DFT results

| compound | system | functional | remark | Bader atomic charge Q of the attacked tantalum centre [e] | net Bader charge on the departing O [e] |
|---|---|---|---|---|---|
| Ta2O5 glass | reaction Ta-O + HCl → Ta-Cl + H-O of one molecule with one Ta-O bond, at one 2.01 Å bond picked for a low transition state, with the attacked Ta bonded to 5 O, and the leaving O to 3 Ta at angles of 100° and 141° to the bond, before the molecule comes | r2SCAN+rVV10 | a learned potential made the glass | 2.91 | -1.26 |